{"formula": "Cu3Bi3Sn2", "sg": "P4mm", "xc": "PET-OMAD-S (machine-learned potential)", "lowest Γ-point phonon frequency excluding acoustic modes (imaginary reported as negative) [cm⁻¹]": -26.61}
{"formula": "ordered Hf0.25Zr0.5Ti0.25Si", "sg": "Pm", "xc": "vdW-DF2", "formation energy per atom [eV per atom]": -0.56}
{"formula": "NbMoN2", "sg": "P-3m1", "case": "-3% [0001] uniaxial strain", "xc": "GGA-PBE", "density of electronic states g(E) within roughly 0.2 eV on either side of the Fermi level [states/eV per atom]": 0.382}
{"formula": "ScLaAl2O6", "sg": "P-3m1", "xc": "GGA-PBE", "hole effective mass (harmonic mean over directions) [m_e]": 1.738, "Voigt–Reuss–Hill shear modulus [GPa]": 67.70, "Hill-averaged Young's modulus [GPa]": 178.7, "elastic tensor component C11 [GPa]": 215.4, "elastic tensor component C12 [GPa]": 116.1}